compound, symmetry, system, functional, surface energy per unit area [J/m2]
NbWSi4, C2/m, "(100) surface, 12.0 Å film", PET-MAD-S 1.6 (machine-learned potential), 2.03